Formula  Symmetry  Case  Method  Remark  Result
Sb2Te3  -  antimony recoil atom, tetradymite structure, primary knock-on with 6 Te bonds, 140 atoms at 0 K, r2SCAN+rVV10 cell, initial momentum along [-0.07 1 -0.93 -0.04], 44° from the nearest bonded neighbour, 2.0 Å impact parameter on the Sb atom 3.8 Å ahead, recoil energy 9.95 eV, single run  r2SCAN  not checked against measurements  highest potential energy of any trajectory frame, referenced to the ideal crystal 7.21 eV
acac loss from adsorbed Ru(acac)2(CO)2, giving Ru(acac)(CO)2* and acac*, over Ru(0001) at a precoverage of 7.5 O atoms per nm²  -  1.59 nm² cell, acac: acetylacetonate  harmonic transition-state theory on optB88-vdW//rev-vdW-DF2  the same calculation in rev-vdW-DF2 missed its lab check on clean surfaces' barriers; only an estimate, as no saddle converged; may be too fast, as any rise to the separated fragments isn't counted  log₁₀ of the forward rate constant kf (s⁻¹) at 200 °C 5.7; log₁₀ of the forward rate constant kf (s⁻¹) at 300 °C 7.1; log₁₀ of the forward rate constant kf (s⁻¹) at 400 °C 8.2
ordered Hf0.5Zr0.5O2  Pc  C_O-Y_Zr, polar orthorhombic phase, Hf and Zr in alternate (001) planes, charge +2, spin 1/2, on the O site with 2 Hf and 2 Zr at a mean 2.19 Å, about C1 symmetry, nucleus: Hf with 7 O at 2.03 to 2.27 Å, 3.23 Å from the atom with the most spin  HSE06  the isotropic part lacks core polarization  ¹⁷⁷Hf Fermi contact hyperfine interaction 29.8 MHz; ¹⁷⁷Hf anisotropic hyperfine parameter b (A∥ = a + 2b) 1.90 MHz
α-cristobalite SiO2(101) with 4.9 single silanols per nm²  -  band of the free O-H stretch of weakly hydrogen-bonded OH2 bonded to Y (one mode per cell) at the reacting site after the step Y-O-H* + HfCl4 → Y-O-HfCl3* + HCl (earlier: YCp3 binds at O-H and loses Cp as CpH, then H2O replaces the grafted group's Cp with OH, releasing CpH (twice)), 1.6 nm² cell  rev-vdW-DF2  not checked against measurements; one OH had gained or lost an atom beforehand, which the equation doesn't show; the product may have lower forms  infrared band strength per cell for out-of-plane polarisation 0.0 km/mol
RhSi  Pnma  Ni dissolved, chemical potentials bounded by the elemental phases or spontaneous vacancy formation, competing compounds not considered  RPBE on r²SCAN geometries  the same calculation in r2SCAN missed its lab check  Rh-rich equilibrium activation enthalpy of diffusion via V_Rh, with its most stable site as the zero of energy 5.09 eV; activation energy for Si-vacancy-mediated diffusion at equilibrium under Rh-rich conditions, referenced to the most stable site 1.74 eV; activation energy for Rh-vacancy-mediated diffusion at equilibrium under Si-rich conditions, referenced to the most stable site 3.51 eV; Si-rich equilibrium activation enthalpy of diffusion via V_Si, with its most stable site as the zero of energy 6.48 eV
Zn-O bond-breaking reaction between HF and Zn(OH)(H2O)2-OIn(OH)2(H2O) in water (model cluster for oxides of In, Ga, Zn or Sn, including IGZO and ITO)  -  plus 3 explicit H2O, etchant conc. 1 M, route beginning with attachment of the incoming group to the metal  ωB97M-V/SMD//B3LYP-D4  this method missed its lab check; the metal has fewer neighbors than in many solids, so may react far more easily than its film; the metal may hold too few waters; ωB97M-V's barriers on metals are below measured ones; forms with a further bridge, which can be much lower, were left out  gas-phase electronic contribution to the activation free energy at 25 °C 64.1 kJ/mol; continuum solvation contribution to ΔG‡ at 25 °C -25.4 kJ/mol; contribution of the zero-point energy change to the free energy of activation at 25 °C -3.3 kJ/mol; thermal enthalpy contribution to ΔG‡ at 25 °C -0.2 kJ/mol; −TΔS‡ at 25 °C 1.1 kJ/mol
CH2NCCH(ads) → CHCN(ads) + CH2(ads) on Al/Cu-terminated θ CuAl2(101)  -  -  harmonic transition-state theory on r²SCAN+rVV10//rev-vdW-DF2  the same calculation in rev-vdW-DF2 missed its lab check on barriers  log₁₀ of the forward rate constant kf (s⁻¹) at 200 °C 2.8; log₁₀ of the forward rate constant kf (s⁻¹) at 300 °C 4.7; log₁₀ of the forward rate constant kf (s⁻¹) at 400 °C 6.1; log10(k_rev/s⁻¹) at 300 °C, per site at unit coverages -1.5; log10 γ at 300 °C, γ = reaction probability per gas-surface collision 0.0
bare C54-TiSi2(001)  -  C atom (in C3H8N; bonded to 3 H and N) of reacted Ti(NEtMe)4 (split into C9H24N3Ti (on Si and Ti) and C3H8N (on Ti)), coverage 0.64 per nm²  PBEsol ΔSCF on r²SCAN+rVV10 geometries  not checked against measurements; the thin slab distorts; the surface is metastable, as it has a lower form; other products may be lower  core-level C 1s binding-energy shift (relative to C bonded to 3 H and N in gaseous Ti(NEtMe)4, a mean over 4 such atoms, after adding the adsorbate-free surface's work function) -1.62 eV
amorphous In2O3  -  O atom (bonded to 4 In at 2.09 to 2.21 Å), defect-free, quenched sample 5  r2SCAN  such values missed their lab check; a learned potential made the glass  electric quadrupole coupling constant C_Q of the O-17 nucleus 1.67 MHz; quadrupolar asymmetry 0.70
GaN(000-1) with adsorbed H  -  neutral Y atom on Ga's site, three-quarters of the surface atoms H-terminated, A = 1.05 nm² per cell  r²SCAN+rVV10  -  Y Bader charge, second atomic layer 2.03 e; sixth-layer Y Bader charge 1.99 e
antipolar orthorhombic (Pbca) ZrO2 with Y on 12.5% of the cation sites and compensating vacancies on 3.12% of the O sites  -  clamped to the polar phase's (001) plane at +2% biaxial strain, in its own lowest orientation, one quasi-random Zr28Y4O62 cell  r2SCAN  not checked against measurements  shortest edge length of the pseudo-cubic unit cell 5.025 Å; length of the middle pseudocubic axis 5.215 Å; largest of the three pseudocubic cell lengths 5.404 Å
gas-phase reaction Ru(C2H5)Cp(CO)2 + cyclo[OSiH2OSiH2OSiH2OSiH2] → Ru(OSiH2OSiH2OSiH2OSiH2CH2CH3)Cp(CO)2  -  second reactant: a molecular model of a siloxane ring of four Si; surface modeled: silica  transition-state theory with Eckart tunneling on r²SCAN-D4//ωB97X-D3(BJ)  not checked against measurements  log10 of the bimolecular rate constant in cm³/(molecule·s) at 100 °C (high-pressure limit) -49.8; log10 of the bimolecular rate constant in cm³/(molecule·s) at 200 °C (high-pressure limit) -42.9; log10 of the bimolecular rate constant in cm³/(molecule·s) at 300 °C (high-pressure limit) -38.3; log10 of the bimolecular rate constant in cm³/(molecule·s) at 400 °C (high-pressure limit) -35.0
bilayer of MoSiGeN4 (N-Ge-N-Mo-N-Si-N from the bottom) on MoSi2N4 in AbBcBbA CbBaBbC stacking  -  site letters run upward, cations lowercase and anions uppercase, layers constrained to equal in-plane lattice constants  rev-vdW-DF2  not checked against measurements  E_VBM − E_vac (top side) -4.943 eV; E_CBM w.r.t. the vacuum above the top surface -3.942 eV
amorphous In-Ga-Zn oxide (In:Ga:Zn = 10:1:1)  -  In atom (neighbours O at 2.03, 2.22, 2.29 and 2.30 Å; nearest metal In at 3.06 Å; 3.48 Å from the defect) with the most spin in its sphere at an O vacancy holding one H (charge 0; as H on metal; the missing O was bonded to 2 In and 1 Ga; nearest metals Ga at 2.1 Å, In at 2.4 Å, In at 2.8 Å, In at 3.2 Å and In at 3.5 Å)  HSE06 on r²SCAN geometries  a learned potential made the glass; it may ionize in a larger cell; this form is never the stable one in HSE06  atomic s spin population ρs in the PAW sphere 0.221 electrons; p-electron spin moment of the atom within its PAW sphere 0.084 electrons; d component of the site-projected spin magnetisation (PAW sphere) 0.000 electrons
sinoite (N2OSi2)  -  point defect Ti_Si, net magnetization 0 μB (q = 0), 1 μB (q = -1)  HSE06 + one-dimensional multiphonon theory  such values missed their lab check badly, and real capture can be far faster  σn (direct multiphonon, 300 K, q = 0) 6.5e-21 cm²; σn (direct multiphonon, 150 K, q = 0) 4.4e-21 cm²; σn (direct multiphonon, 450 K, q = 0) 1.3e-20 cm²; direct multiphonon electron capture coefficient at room temperature for the defect in charge state 0 1.1e-13 cm³/s; apparent activation energy for thermally activated electron capture, from σn(T) near 300 K, capture at charge 0 0.03 eV
Si–N bond cleavage in Si(NHSiH3)(OH)2-NHSiH3 (silicon nitride cluster model) via acid hydrolysis with aqueous H3O⁺  -  3 additional explicit H₂O, etchant at 1 mol L⁻¹, associative reaction path  ωB97M-V/SMD//B3LYP-D4  this method missed its lab check  Gibbs energy of activation Δ‡G for TS1 measured from the isolated reactants (formation of the Si-O bond, 25 °C) 43.1 kJ/mol; Gibbs energy of the third reaction intermediate (adduct) minus the summed Gibbs energies of the individual reactants at 25 °C 46.5 kJ/mol; ΔG of adduct intermediate IM4 with respect to the separate reactants at 25 °C -6.7 kJ/mol
hexagonal La2O3  -  Ge_La-N_O, charge +3, spin 1/2, on the O site with 4 La at a mean 2.39 Å, about C1 symmetry, nucleus: La with 7 O at 2.39 to 2.75 Å, 5.37 Å from the atom with the most spin  r²SCAN on HSE06 geometries  the isotropic part lacks core polarization  ¹³⁹La Fermi contact hyperfine coupling 10.3 MHz; ¹³⁹La dipolar hyperfine term A_dip (A∥ = A_iso + 2A_dip) 2.45 MHz
Hf on Si's site near the interface of pseudomorphic Si0.75Ge0.25 on Si(001)  -  2.0 Å into Si from interface 1, 4-fold Si-coordinated site  HISS  one site in one model; one charge is only metastable; includes a wider rearrangement of the stack  defect transition level (+2/0) above EV of Si0.75Ge0.25 -0.31 eV
N/Mo(100) at a coverage of 10.1 atoms/nm²  -  recoil ejection of N from the surface, N knocked outward at 0° to the surface normal, no atom higher, 5 N-Mo bonds to the substrate, 0.79 nm² supercell at 0 K  r²SCAN molecular dynamics  this method missed its lab check on differences between elements' cohesive energies; from the kinematics of one elastic head-on hit from behind, so not a sputtering threshold  binary-collision lower limit on the He ion energy needed for the threshold recoil 11.2 eV; binary-collision lower limit on the Ne ion energy needed for the threshold recoil 8.03 eV; binary-collision lower limit on the Ar ion energy needed for the threshold recoil 10.1 eV; binary-collision lower limit on the Kr ion energy needed for the threshold recoil 15.8 eV; binary-collision lower limit on the Xe ion energy needed for the threshold recoil 22.3 eV; minimum incident electron energy to transfer the threshold recoil energy 47.4 keV
a-In-Ga-O (cation ratio In:Ga = 3:1)  -  In atom (bonded to 5 O; to 6 O without the defect; 3.49 Å from the defect) at an O vacancy (charge +2; the missing O was bonded to 2 In and 2 Ga; nearest metals Ga at 2.3 Å, In at 2.3 Å, Ga at 2.4 Å, In at 2.6 Å and Ga at 3.4 Å)  r2SCAN  such values missed their lab check, which had only other elements; a learned potential made the glass; includes a lasting rearrangement of the glass  ¹¹⁵In quadrupole coupling C_Q (eQV_zz/h) 211 MHz; quadrupolar asymmetry 0.29
2×1-reconstructed 3C-SiC(001) surface, otherwise fully H-terminated  -  reaction CH3* + H* → CH2* + H2(g) (elimination from an adsorbed fragment; the group's H leaves with the other site's H) at the two atoms of one dimer (Si-CH3 and Si-H), 1.52 nm² simulation cell  rev-vdW-DF2//r²SCAN+rVV10  not checked against measurements  ΔE_rxn (adsorbed products, before desorption) 3.29 eV
N-on-O substitutional defect near the amorphous SiO2/amorphous InGaZnO4 heterointerface  -  mixed Ga/In coordination (1 Ga, 2 In), 1.3 Å inside a-InGaZnO4 from interface 1  HSE06  one site in one model; the glass itself may hold the carrier; includes a wider rearrangement of the stack; a lower state of another sort isn't counted; not converged with the cell's size; an unsure charge correction; this method missed its lab check; includes rebonding  mass-weighted distortion ΔQ (+5/0) 42.9 amu^½ Å
N on O's site near the interface of Al2O3 on Al0.25Ga0.75N(0001)  -  0.7 Å into the amorphous Al2O3 from interface 1, the Ga face, (0001), of Al0.25Ga0.75N against Al2O3, at a site bonded to 2 Al + 1 Ga  HSE06  one site in one model; this method missed its lab check; includes rebonding  mass-weighted distortion ΔQ (+1/0) 5.6 amu^½ Å
clean AlN(10-10) slab  -  C atom (in C6O5W; bonded to W, and to N of the surface) of reacted W(CO)6 (split into C6O5W (on Al and N) and O (on Al)), adsorbate coverage of 1.08 per nm²  r²SCAN on r²SCAN+rVV10 geometries  other products may be lower; less sure, as electrons probably drifted into a level that the hole pulls down  Bader charge of C with the core hole (hole charge included) -0.34 e; increase in the adsorbate's Bader electron population with the core hole (an overestimate of the charge transfer) 1.47